| formula | system | theory | remark | result |
|---|---|---|---|---|
| substitutional Na on the Zn site at the 180° domain wall lying in the (21-30) plane of wurtzite ZnO | IDB* domain wall, kink-to-kink distance 2½ cells, step carried by the kinks already present, charge state q = -1, planar defect density of 1 per 89 Å² of wall | LDA on r²SCAN+rVV10 geometries | not checked against measurements | intrinsic domain-wall motion barrier (no defect) for the same wall area 0.524 eV |
| NiF2(110) | reaction Ni* + 2 F* + 2 pyridine(g) → Ni vacancy + NiF2(py)2(g) (py = pyridine) at a top Ni atom (originally bonded to 5 F), 1.20 nm² cell | rev-vdW-DF2//r²SCAN+rVV10 | not checked against measurements; a structure isn't fully relaxed; another spin state is close in energy; its electronic state is in doubt | overall reaction energy, normalised to the number of atoms removed 1.10 eV |